DFT results

According to r2SCAN, the (110) surface of Mg3Ir2Ag (space group P4/mmm) (6.7 Å film) has an E_surf of 1.7 J m⁻².

At the SCAN+rVV10 level, a (11-20)-oriented surface of Ta3Se4 (space group P63/m, #176) (10.0 Å slab) (remark: doubtful: it includes the strain energy of another functional's geometry) shows an E_surf of 1.6 J m⁻².

According to SevenNet-l3i5 (machine-learned potential), a (11-20)-oriented surface of CaTlSbCl6 (space group P312, #149) (10.5 Å slab) has an E_surf of 0.1 J m⁻².

According to PET-OMat-S (machine-learned potential), a (100)-oriented surface of MgScZr (space group P4/nmm, #129) (8.0 Å slab) has an E_surf of 1.2 J m⁻².

At the HSEsol level, a (001)-oriented surface of Pd8Cu2In (space group C2/m, #12) (11.8 Å slab) (remark: doubtful: it includes the strain energy of another functional's geometry) shows an E_surf of 1.8 J m⁻².

At the PET-MAD-S 1.6 (machine-learned potential) level, a (11-20)-oriented surface of B4PAsSb2 (space group R3m, #160) (7.0 Å slab) shows an E_surf of 1.3 J m⁻².

According to MEAM (force field), the (0001) surface of hcp Ca (space group P63/mmc) (12.8 Å film) has an E_surf of 0.4 J m⁻².

According to optB88-vdW, a (110)-oriented surface of Ti2NbRh3 (space group P4/mmm, #123) (4.1 Å slab) (remark: doubtful: it includes the strain energy of another functional's geometry) has an E_surf of 2.1 J m⁻².

At the MACE-MPA-0 (machine-learned potential) level, a (110)-oriented surface of PdNi2Al3 (space group P4/mmm, #123) (6.2 Å slab) shows an E_surf of 1.4 J m⁻².

At the vdW-DF-C09 level, a (110)-oriented surface of Sc4ZrZn (space group P4/mmm, #123) (9.1 Å slab) (remark: doubtful: it includes the strain energy of another functional's geometry) shows an E_surf of 1.6 J m⁻².

According to PBEsol, a (001)-oriented surface of V2Pd5 (space group C2/c, #15) (7.0 Å slab) has an E_surf of 2.1 J m⁻².

At the vdW-DF3-opt2 level, the (010) surface of SrAg2GaSn (space group Imm2) (9.0 Å film) (remark: doubtful: it includes the strain energy of another functional's geometry) shows an E_surf of 0.9 J m⁻².

At the r2SCAN level, a (100)-oriented surface of LuAu3 (space group Pmmn, #59) (7.4 Å slab) shows an E_surf of 1.1 J m⁻².

According to r2SCAN, the (110) surface of Ru2PtNiAl4 (space group P4mm) (4.3 Å film) has an E_surf of 2.1 J m⁻².

At the r2SCAN+D3(BJ)-ATM level, a (001)-oriented surface of Ti2Rh (space group I4/mmm, #139) (4.8 Å slab) shows an E_surf of 3.0 J m⁻².

According to WC, a (010)-oriented surface of ordered GeS0.4Se0.2Te0.4 (space group Cm, #8) (7.9 Å slab) (remark: doubtful: it includes the strain energy of another functional's geometry) has an E_surf of 0.3 J m⁻².

At the optPBE-vdW level, a (001)-oriented surface of BaAsF (space group Cmcm, #63) (4.3 Å slab) (remark: doubtful: it includes the strain energy of another functional's geometry) shows an E_surf of 0.6 J m⁻².

According to r2SCAN+rVV10, a (100)-oriented surface of ordered In0.4Ga0.2Al0.4As (space group C2, #5) (18.5 Å slab) (remark: doubtful: it includes the strain energy of another functional's geometry) has an E_surf of 1.1 J m⁻².

According to PBEsol, a (100)-oriented surface of Au4Cu (space group I4/m, #87) (6.4 Å slab) has an E_surf of 1.4 J m⁻². As measured, Cu0.2Au0.8 (alloy) has a mean surface energy of 1.14 J/m² (1123 K).

According to HSE06, a (001)-oriented surface of CaCo4In6 (space group I-42m, #121) (4.8 Å slab) (remark: doubtful: it includes the strain energy of another functional's geometry) has an E_surf of 1.0 J m⁻².

According to r2SCAN, a (110)-oriented surface of PtAuAgZn (space group P4mm, #99) (4.1 Å slab) has an E_surf of 1.3 J m⁻².

According to LDA, a (11-20)-oriented surface of CoNiSn4 (space group R-3m, #166) (8.7 Å slab) (remark: doubtful: it includes the strain energy of another functional's geometry) has an E_surf of 1.0 J m⁻².

According to PET-OMat-S (machine-learned potential), a (11-20)-oriented surface of YScCS (space group P63mc, #186) (7.1 Å slab) has an E_surf of 1.3 J m⁻².

At the r2SCAN level, a (110)-oriented surface of SrZrPt2 (space group P4/mmm, #123) (4.8 Å slab) shows an E_surf of 0.9 J m⁻².